DFT results

Compound & Space group & System & Method & Remark & Result \\
\hline
polar orthorhombic (Pca21) ZrO2 with Ti on 12.5% of the cation sites & - & stress-free, one quasi-random Zr28Ti4O64 cell, lowest unconstrained path found for polarization reversal in 32 formula units & r²SCAN+rVV10 & not checked against measurements & polarization switching barrier 16.4 meV per formula unit \\
vapor-phase ligand metathesis of SnCl4 with Al(CH3)3 giving Sn(CH3)Cl3 and Al(CH3)2Cl & - & - & PW6B95-D3(BJ)//ωB97X-D3(BJ) & not checked against measurements & heat of reaction ΔH at 298 K -104.9 kJ mol⁻¹ \\
otherwise H-passivated 4H-SiC(11-20) & - & reaction H2(g) + Cl* → H* + HCl(g) (exchange with a surface group; the two bonds swap partners) at a surface Si atom, H* on an C next to the site, 1.07 nm² cell & HSE06-D3(BJ)//r²SCAN+rVV10 & not checked against measurements & activation barrier relative to the adsorbed state 2.28 eV; transition state energy with respect to the isolated reactants 2.20 eV; energy barrier of the reverse surface reaction, from adsorbed products 1.43 eV \\
Al2SiO5/GaN(0001) & - & Al atom (bonded to 4 O at 1.79 to 1.99 Å and 1 N at 1.99 Å; 1.0 Å into the amorphous Al2SiO5 from the interface at the N face (000-1) of GaN) in a stack & r²SCAN ΔSCF on HSE06 geometries & atoms' shifts narrowly missed their lab check; one small model of the interface; the frozen core made Al's shifts 12% off in test molecules & Al 2p binding energy shift relative to the average inside the amorphous Al2SiO5 -0.85 eV \\
[MoO2(PO4)(OH)(H2O)]2- in aqueous media & - & distorted octahedral, singlet, ligand bound by 2 phosphoryl O; ligand, in any protonation state: phosphate & B3LYP-D4/C-PCM with no outer waters & - & O–H bond length of the H with the most positive partial charge 0.969 Å; E_ZPE 159.3 kJ mol⁻¹; coordination number of molybdenum 6 \\
unsupported 6-cation-layer ZrO2 (-111) slab cleaved from the monoclinic P21/c phase & - & bare, doped with 1 Al for Zr and 1 interstitial H per 44 Å² cell, dopants in the outermost cation layer & r²SCAN on r²SCAN+rVV10 geometries & the same calculation in r2SCAN+rVV10 missed its lab check & segregation energy E_seg relative to the slab centre (negative = favourable) -1.222 eV per Al \\
monoclinic HfO2 & P21/c, no. 14 & fluorine replacing oxygen (F_{O}), charge 0, spin 1/2, on the O site with 3 Hf at a mean 2.08 Å, about C1 symmetry, nucleus: Hf with 7 O at 2.04 to 2.26 Å, 5.66 Å from the atom with the most spin & r²SCAN on HSE06 geometries & - & Voronoi spin population of the atom 0.012 electrons \\
adsorbed SiI2 on Si-terminated TaSi2(10-12) & - & - & detailed balance with unit sticking on RPBE//rev-vdW-DF2 & the same calculation in rev-vdW-DF2 missed its lab check on binding energies; some starts fell apart, so it may be short-lived & log10(kd/s⁻¹) for desorption at 200 °C 3.8; log10(kd/s⁻¹) for desorption at 300 °C 6.1; log10(kd/s⁻¹) for desorption at 400 °C 7.7 \\
aluminum-doped β-Ga2O3 (C2/m) at a doping level of 6.3×10²⁰ cm⁻³ (1.67% of the gallium sites) & - & periodic neutral impurity centers of C1h symmetry, 6 O in the first coordination shell, pristine r2SCAN lattice vectors, non-SOC calculation & DFT (r2SCAN) & not checked against measurements; another form is close in energy, and other methods may prefer it & VBM energy of the doped crystal relative to the pristine VBM, after alignment at the host cores 0.006 eV; retained spectral weight at the valence band maximum (VBM) 100 %; VBM weight on Al 0.0 %; CBM shift upon doping, with host-core alignment 0.016 eV; Bloch spectral weight of the CB edge 100 %; Al contribution to the conduction band minimum 0.4 % \\
bare (110) face of NiAl & - & Br atom (bonded to Ti, and to Al of the surface; one of 4 alike) of intact adsorbed TiBr4, adsorption density 1.08 nm⁻² & r²SCAN+rVV10 & - & internuclear distance of the bromine-titanium bond 2.53 Å; d(Br–Al_surf) 2.62 Å; height z (z = 0 at the top heavy atom of the adsorbate-free surface) 2.7 Å \\
the gas-phase reaction SiMe3(NMe2) + HF → SiMe3F + HNMe2 & - & - & PBE0-D3(BJ) & not checked against measurements & heat of reaction at 298 K (ΔH, negative if exothermic) -90.4 kJ mol⁻¹; ΔrS(298 K, 1 bar) 19 J/(mol K) \\
gas-phase dissociation CoMe(CO)3⁺ → Co(CO)3 + CH3⁺ & - & - & ωB97M-V//ωB97X-D3(BJ) & not checked against measurements; the double hybrid and the other functionals disagree & energy of dissociation at 0 K 4.29 eV \\
gas-phase reaction cyclo[CH(SiI3)CHCHCHCH] → Cp + SiI3 & - & - & r²SCAN-D4//PBE0-D3(BJ) & not checked against measurements & ΔH_rxn at 298 K 248.0 kJ mol⁻¹ \\
a free-standing (100) film of 8 cation layers cut from rock salt (Fm-3m) MgO & - & 2×2 cell, with 1 H2O taken up on each face per 35 Å² cell & r²SCAN on r²SCAN+rVV10 geometries & the same calculation in r2SCAN+rVV10 missed its lab check & surface energy γ (mean of both faces, relative to the crystal and free H2O at 0 K) 0.83 J/m2; [E(slab + n H2O) − E(bare slab) − n E(H2O)]/n -0.572 eV \\
polar orthorhombic (Pca21) HfO2 with Sr on 3.12% of the cation sites and compensating vacancies on 1.56% of the O sites & - & (001) film at 0% biaxial strain, one quasi-random Hf31SrO63 cell, single domain, axis 1 the long one and 3 along the polarization as counted from fluorite & r²SCAN+rVV10 & not checked against measurements & elastic stiffness constant C11 390 GPa; elastic stiffness constant C22 390 GPa; elastic stiffness constant C33 387 GPa; elastic stiffness constant C23 126 GPa; elastic stiffness constant C13 116 GPa; elastic stiffness constant C12 150 GPa \\
CH2* on Co(0001) & - & - & rev-vdW-DF2 & - & q_ads (Bader) -0.47 e; ΔΦ_ads at an area of 0.85 nm² per adsorbate -0.30 eV; highest harmonic wavenumber of the adsorbate 2966 1/cm \\